compound	symmetry	system	theory	magnetic moment [μB per atom]
CoPb2I6	C2/m	-	DFT-LDA	0.33
Ir2Cu2Ni	R-3m	on the lattice of Ir2Cu2Pd	HSE06 hybrid DFT	0.15
tetragonal ordered MnIn₀.₅Ga₀.₅	P4/mmm, #123	-	GGA-PBEsol	1.24
RbCoF6	R-3m	-	DFT-LDA	0.25
tetragonal Ga₂Mn₂YC	P4/mmm, #123	uniaxial [100] strain of -2%	DFT-LDA	0.27
tetragonal MnZnP	P4/nmm, #129	-	r2SCAN+rVV10	0.80
ZrVRu2	P4/mmm	-	r2SCAN meta-GGA	0.25
PtTiTe3S	P3m1	on the lattice of PtPdTe3S	v2-sregTM	0.05